DFT results

At the DFT-r2SCAN level, KGaF4 in Pnma shows an energy above hull of 0.0 meV/atom, a cohesive energy of 4.23 eV/atom and a density of 3.53 g/cm³.